Computed values

At the r2SCAN level, Ti2SrBaN4 (I-4) shows a max. Γ phonon freq. (computed cell) of 841.3 cm⁻¹ and a mixing enthalpy with respect to I-42d BaTiN2 and I-42d SrTiN2 of 14.38 meV atom⁻¹.
At the SCAN level, BeBa3N2O (P4/mmm) shows an electron band mass of 0.53 m_e.
According to r2SCAN, VGa3O7 (R3m) (+2% biaxial strain in the (11-20) plane) (remark: without LO-TO splitting) has a highest-frequency Γ mode without LO–TO splitting of 1003 cm⁻¹.
At the HSE06+BSE level, CaMgO2 (R-3m) (-0.8% biaxial strain in the (0001) plane) shows a n(589 nm) with excitonic effects of 1.956.
According to PBEsol, Sn2AuSb (R-3m) has a B_0 of 71 GPa.
According to PBEsol, SbGaO2S (P4mm) has a formation energy from the elements of -1.21 eV/atom.
According to HSE06+D3(BJ), PtSnZrS6 (P3m1) has a lowest q = 0 optical phonon frequency ν_opt (minus sign if imaginary) of 31.19 cm⁻¹.
At the PBEsol level, K3MgCdBiO6 (C2) shows a lowest q = 0 optical phonon frequency ν_opt (minus sign if imaginary) of 92.88 cm⁻¹.
According to r2SCAN+D3(BJ), As3AlN4 (R3m) has a calculated band gap E_g of 0.32 eV.
According to PET-MAD-S 1.6 (machine-learned potential), La2SbTe (C2/m) has a max. Γ phonon freq. (computed cell) of 132.9 cm⁻¹.
According to optB88-vdW, ordered W0.375Mo0.625 (P4/mmm) has a calculated band gap E_g of 0.00 eV.
According to optPBE-vdW, full-Heusler Pd2MnGe has a lowest q = 0 optical phonon frequency ν_opt (minus sign if imaginary) of 97.54 cm⁻¹.
At the PET-OMAD-S (machine-learned potential) level, MgGeO3 ilmenite shows a Voigt–Reuss–Hill shear modulus of 94.89 GPa, an aggregate Young's modulus Y (VRH) of 240.8 GPa, a stiffness matrix element C11 of 347.8 GPa, a stiffness matrix element C12 of 134.4 GPa, a stiffness matrix element C13 of 87.16 GPa and a stiffness matrix element C33 of 272.6 GPa.
According to HSE06, HfTiB4 (Pmmm) has a mean atomic volume of 9.2 Å3/atom.
According to r2SCAN, ZnLiPO4 (I-4) (-1% uniaxial strain along [100]) has a lattice parameter c of 7.454 Å, a mass per unit volume of 3.378 g/cm3, a ⟨d_NN⟩ of 1.664 Å, a min. Li–1NN distance of 1.980 Å, a distance from Li to its farthest first-shell neighbor of 1.983 Å and a mean transverse strain ε_trans of 0.334 %.
According to HSE06, GaIn2P3 (P3m1) has a calculated direct band gap of 1.379 eV.